DFT results

Q: What does GGA-PBE give for the (100) facet of indium bismuthide (InBi) (P4/nmm, no. 129) (d_slab = 14.7 Å) (remark: doubtful: it includes the strain energy of another functional's geometry)?
A: The surface energy σ is 0.38 J m⁻².

Q: What does GGA-PBE give for a Ca4CTeI2(010) slab (C2/m, no. 12) (d_slab = 6.2 Å)?
A: The surface energy σ is 0.40 J m⁻².

Q: What does MACE-MPA-0 (machine-learned potential) give for a C54-titanium disilicide(010) slab (d_slab = 8.2 Å)?
A: The surface energy σ is 2.00 J m⁻².

Q: What does PET-OMAD-S (machine-learned potential) give for the (10-10) facet of niobium chromium germanide NbCrGe (P-62m, no. 189) (d_slab = 11.6 Å)?
A: The surface energy σ is 2.60 J m⁻².

Task: estimate the LDA result for the (010) facet of cerium rhodium arsenide CeRhAs (Pnma, no. 62) (d_slab = 4.3 Å).
Answer: surface energy σ 1.45 J m⁻²

Q: What does GGA-PBE give for the (100) facet of dinickel boride (Ni2B) (I4/mcm, no. 140) (d_slab = 5.0 Å)?
A: The surface energy σ is 2.52 J m⁻².

Q: What does WC give for a hcp cadmium(10-10) slab (d_slab = 5.1 Å) (remark: doubtful: it includes the strain energy of another functional's geometry)?
A: The surface energy σ is 0.50 J m⁻².
In the lab, Cd (phase not stated) shows a mean surface energy of 0.67 J/m² (573 K).

Q: What does r2SCAN+rVV10 give for a cubic aluminum nitride(110) slab (F-43m, no. 216) (d_slab = 9.3 Å)?
A: The surface energy σ is 2.72 J m⁻².